crystal; space group; theory; elastic constant (C44) [GPa]; elastic constant (C55) [GPa]; elastic constant (C66) [GPa]
SrAg2GaAl; Imm2; DFT (r2SCAN); 17.7; 24.2; 12.1